Ta6Co16Si7 (Fm-3m): calculated and measured properties

Lattice constant a: calculated: GGA-PBE 11.16 Å | expt.: 11.222 Å (Th6Mn23 type (G phase)); 11.198 Å (Mg6Cu16Si7 type)